Q: What does rev-vdW-DF2 give for WSSe (space group P3m1, trigonal) (P3m1 order with 20% unlike pairs)?
A: The heat of formation is -0.7 eV per atom.

Task: estimate the PBEsol result for C6H14N4O4S2 (space group P-1, triclinic) (remark: doubtful: it includes the strain energy of another functional's geometry).
Answer: heat of formation -0.4 eV per atom

Q: What does PET-OMat-S (machine-learned potential) give for In2PdNi2 (space group P3m1, trigonal)?
A: The heat of formation is -0.2 eV per atom.

Q: What does BEEF-vdW give for Mo2Se3Te (space group Cm, monoclinic) (remark: doubtful: it includes the strain energy of another functional's geometry)?
A: The heat of formation is -0.4 eV per atom.

Task: estimate the HSE06 result for SiGeS4 (space group P1, triclinic).
Answer: heat of formation -0.5 eV per atom

Task: estimate the rMS-RPBEl result for CrTi3N4 (space group R-3m, rhombohedral) (remark: doubtful: it includes the strain energy of another functional's geometry).
Answer: heat of formation -1.3 eV per atom

Task: estimate the r²SCAN result for Ga2In2PSb3 (space group R3m, rhombohedral).
Answer: heat of formation -0.2 eV per atom

Q: What does MACE-MPA-0 (machine-learned potential) give for Co2FeGe4 (space group C2/m, monoclinic)?
A: The heat of formation is -0.1 eV per atom.

Q: What does MS1 give for BeSiSb2 (space group Amm2)?
A: The heat of formation is 0.1 eV per atom.

Q: What does OFR2 give for Ti5MoCu2 (space group I4/mmm) (remark: doubtful: it includes the strain energy of another functional's geometry)?
A: The heat of formation is -0.1 eV per atom.

Q: What does r²SCAN give for NiIr3Si2 (space group Ibam, orthorhombic)?
A: The heat of formation is -0.5 eV per atom.

Q: What does MACE-MPA-0 (machine-learned potential) give for Cu3MgS2Se2 (space group R3m, rhombohedral)?
A: The heat of formation is -0.4 eV per atom.

Q: What does PBEsol give for Al4PAsBiSb (space group Pm, monoclinic)?
A: The heat of formation is -0.2 eV per atom.

Task: estimate the WC result for GaCuNi2 (space group P4/mmm, tetragonal).
Answer: heat of formation -0.3 eV per atom

Q: What does r²SCAN give for MnBSbO (space group Pmc21, orthorhombic) (remark: doubtful: it includes the strain energy of another functional's geometry)?
A: The heat of formation is -0.7 eV per atom.

Q: What does rSCAN give for Ga2GeTe4 (space group I-4m2, tetragonal) (remark: doubtful: it includes the strain energy of another functional's geometry)?
A: The heat of formation is -0.1 eV per atom.

Task: estimate the PBEsol result for GaZnAu6 (space group P-6m2, hexagonal).
Answer: heat of formation -0.1 eV per atom

Q: What does WC give for Mg3Lu4Ga (space group P4/mmm) (remark: doubtful: it includes the strain energy of another functional's geometry)?
A: The heat of formation is -0.2 eV per atom.

Q: What does AM05 give for Al2Cd3Se6 (space group R3, rhombohedral) (remark: doubtful: it includes the strain energy of another functional's geometry)?
A: The heat of formation is -0.7 eV per atom.

Q: What does BEEF-vdW give for TiNbSn2S8 (space group P2/m) (remark: doubtful: it includes the strain energy of another functional's geometry)?
A: The heat of formation is -0.7 eV per atom.

Task: estimate the PET-OMAD-S (machine-learned potential) result for AuInGa4Se8 (space group P-42m).
Answer: heat of formation -0.5 eV per atom

Task: estimate the HSE06 result for Be7MgS5Se3 (space group P3m1, trigonal) (remark: doubtful: it includes the strain energy of another functional's geometry).
Answer: heat of formation -1.1 eV per atom

Task: estimate the SevenNet-0 (machine-learned potential) result for Zn5MgSiO8 (space group Immm, orthorhombic).
Answer: heat of formation -1.8 eV per atom

Task: estimate the HSE06+D3(BJ) result for AsFI2 (space group Cm, monoclinic).
Answer: heat of formation -1.0 eV per atom